Computed values

compound & system & theory & remark & result \\
\hline
a-In-Ga-O (cation ratio In:Ga = 1:2) & nearest metal to an H on metal at an O vacancy holding one H (charge -1; with two electrons trapped on metals) & LAK ΔSCF on r2SCAN geometries & not checked against measurements; a learned potential made the glass; some sites may ionize in a larger cell; some sites aren't minima in HSE06; some sites include a lasting rearrangement of the glass; most sites are probably less stable than at charge +1 & 1σ of the Ga 2p CLS (N = 21 sites with Ga as that atom) 0.25 eV \\
amorphous indium gallium zinc oxide with an atomic ratio of In:Ga:Zn = 2:1:3 & metal with a share of the trapped electrons at interstitial H (charge -1; with two electrons trapped on metals) & LAK ΔSCF on r2SCAN geometries & not checked against measurements; a learned potential made the glass; some sites may ionize in a larger cell; most sites include a lasting rearrangement of the glass; most sites are probably less stable than at charge +1 & 1σ of the Ga 2p CLS (N = 5 sites with Ga as that atom) 0.20 eV \\